Computed values

amorphous HfO2 between TiN(001) electrodes, O atom (bonded to 3 Hf at 1.99 to 2.31 Å; 2.7 Å from the defect's centre; 4.0 Å into the amorphous HfO2 from the electrode's outer plane) at interstitial O (1.9 Å into the amorphous HfO2 from the electrode's outer plane) in a stack
functional: PBEsol ΔSCF on r2SCAN geometries
remark: atoms' shifts narrowly missed their lab check; one small model of the interface; the stack has a lower, rebuilt form; includes a wider rearrangement of the stack; atoms move off their sites
O 1s core-level shift (CLS) referenced to the same atom in the defect-free cell: -0.30 eV
initial-state part of the defect-induced O 1s BE shift (same atom, with vs. without the defect): -0.64 eV
screening part of the defect-induced O 1s core-level shift (same atom, with vs. without the defect): 0.34 eV

bare Co(0001) slab, Cl atom (bonded to Ta) of intact adsorbed TaCl5, 1.19 nm⁻² coverage
functional: PBEsol ΔSCF on r2SCAN+rVV10 geometries
remark: its lab check passed, but had no case like this; a charge-transfer final state, so the main line may lie higher
Cl 2p3/2 binding energy (referenced to the Fermi level, calibrated to one measured line): 197.82 eV

non-crystalline Ga2O3, Ga atom (bonded to 4 O; 2.76 Å from the defect) at an O vacancy (charge 0; the missing O was bonded to 3 Ga; nearest metals Ga at 1.4 Å, Ga at 1.8 Å, Ga at 2.2 Å, Ga at 2.8 Å and Ga at 3.0 Å)
functional: r2SCAN
remark: such values missed their lab check; a learned potential made the glass
⁷¹Ga quadrupole coupling C_Q (eQV_zz/h): 13.4 MHz
quadrupolar asymmetry: 0.13

gallium mononitride, pair made of a zinc atom occupying a gallium lattice site and a cadmium atom occupying a gallium lattice site (Zn_Ga–Cd_Ga), charge -1, spin 1/2, about C1 symmetry, nucleus: N with 2 Ga at 1.91 to 1.92 Å, 1 Zn at 2.01 Å and 1 Cd at 2.22 Å, with the most spin
functional: HSE06
¹⁴N isotropic hyperfine coupling constant: 21.5 MHz
axial part b of the ¹⁴N hyperfine interaction (A∥ = a_iso + 2b): 28.7 MHz
e²Qq/h (¹⁴N): 4.31 MHz
η_EFG: 0.28
Voronoi spin population of the atom: 0.602 electrons
s-orbital spin population in the atom's PAW sphere: 0.015 electrons

bare anatase TiO2(001) surface, etch step *Ti + *OH + HCl(g) → *Ti-Cl + H2O(g) (HCl turning OH into H2O; once the site has reacted with 1 HCl), 1.28 nm² supercell
functional: HSE06-D3(BJ)//r2SCAN+rVV10
remark: not checked against measurements; a higher saddle may lie on the way; a lower path may exist; a spin crossing wasn't calculated; other bonds change too; the path doesn't form the gaseous product; the saddle covers only a later part of the step; the saddle covers only part of the step; the surface is metastable, as it has a lower form
reverse barrier height referenced to the adsorbed products: 2.01 eV

added boron atom in amorphous Al60Ti40, average over structural models, each at its lowest-energy site
functional: r2SCAN
remark: a most stable site has a host atom moved to another place, and a lower one may have been missed; a learned potential made the glass
nearest-neighbour distance of B: 2.19 angstrom
number of nearest neighbors of B: 7.7

an extra S atom in amorphous WN, mean over cells, most stable site half filled in equilibrium with ideal triplet S2 gas
functional: r2SCAN
remark: not checked against measurements; the glass itself settled at a site, which makes this unsure; a most stable site has a host atom moved to another place, and a lower one may have been missed; a learned potential made the glass
log10 of the gas pressure in bar at 25 °C: -21.1
log10 of the gas pressure in bar at 100 °C: -14.8
log10 of the gas pressure in bar at 400 °C: -3.8

gaseous Co(tmeda), name: (tetramethylethylenediamine)cobalt
functional: binary-encounter-Bethe (BEB) theory on G0W0 levels//ωB97X-D3(BJ)
remark: not checked against measurements; a ground state's spin is unsure
electron-impact ionisation rate coefficient for Maxwellian electrons at kT = 2 eV: 6.7e-15 m³/s
electron-impact ionisation rate coefficient for Maxwellian electrons at kT = 3 eV: 2.2e-14 m³/s
electron-impact ionisation rate coefficient for Maxwellian electrons at kT = 5 eV: 7.3e-14 m³/s
electron-impact ionisation rate coefficient for Maxwellian electrons at kT = 10 eV: 2.6e-13 m³/s